Calculated properties

Within DFT-LDA, Sn5SSe8Te (P3m1, no. 156) (on the lattice of Pt5SSe8Te) is found to have a D(E) averaged from about 0.4 eV below to about 0.4 eV above EF of 0.262 states/eV per atom.
Within r²SCAN+D3(BJ), HCl (Pnma, no. 62) (at 1.5 GPa) is found to have a hole eff. mass (directional harmonic avg.) of 1.265 m0.